When SrPtNi [Imma] is calculated with HISS+SOC, the volume per atom is 18.1 Å³/atom.

We ran r2SCAN on InGa4P2As3 [R3m] (+2.4% biaxial strain in the (0001) plane) and found that its elastic strain energy is 13.04 meV atom⁻¹ and its mean in-plane stress (negative in compression) is 3.654 GPa.

We ran r2SCAN on V₃Te₄ [P6₃/m, #176] and found that its formation energy from the elements is -0.34 eV per atom.

When AlB₅N₆ [P3m1, #156] is calculated with TASK, the calculated smallest direct gap is 6.138 eV.

When Mg₂HfS₃O [Cm, #8] is calculated with r2SCAN, the formation energy from the elements is -1.98 eV per atom.

When ScAgS2 [P-421m] is calculated with PET-OMAD-S (machine-learned potential), the Hill shear modulus is 37.04 GPa, the Hill Young's modulus EH is 95.62 GPa, the elastic stiffness coefficient c11 is 122.1 GPa, the elastic stiffness coefficient c12 is 53.17 GPa, the elastic stiffness coefficient c13 is 58.71 GPa and the elastic stiffness coefficient c33 is 101.9 GPa.

We ran r2SCAN on LaHfNbO₆ [P3̄1c, #163] (biaxial ε∥ = -0.5%, (0001) plane) and found that its unit-cell parameter a is 5.366 Å, its lattice parameter c is 10.29 Å, its D_calc is 6.550 g/cc, its average nearest-neighbor distance ⟨dNN⟩ is 2.052 Å, its shortest Hf–neighbor distance in the first coordination shell is 2.073 Å and its largest Hf–ligand distance in the first coordination shell is 2.073 Å.

We ran PBEsol on CdSnGeZnO4 [Pm] and found that its lowest optical phonon frequency at Γ (imaginary shown as negative) is 62.30 cm-1.

When CaCu₂Sn₂ [C2/m, #12] (-1.5% strain applied along the [001] axis) is calculated with BLYP, the volume per atom is 23.1 Å³/atom.

When ordered Hf₀.₅Zr₀.₅O₂ [Pmn2₁, #31] is calculated with HSE06 (remark: doubtful: it includes the strain energy of another functional's geometry), the energy relative to the composition-weighted average of HfO₂ and ZrO₂ in their Pnma forms is 0.844 meV atom⁻¹.

We ran r2SCAN on Al5P2Sb3 [I-4m2] (remark: without LO-TO splitting) and found that its maximum zone-center phonon frequency (no LO-TO splitting) is 411 cm-1.

When WS₃ [P4/ncc, #130] is calculated with r2SCAN, the volume per atom is 25.3 Å³/atom.